Calculated properties

TASK gives an interstitial O defect in the near-interface region of a SiO2/4H-SiC(11-20) stack (within amorphous SiO2, 0.0 Å off interface 1, attached to 3 Si in charge state q = +2, to 2 Si in charge state q = -2) (remark: one site in one model; the defect moves or rebonds away from this site; the same calculation in HSE06 missed its lab check) an effective correlation energy U (charge -1) of -1.16 eV.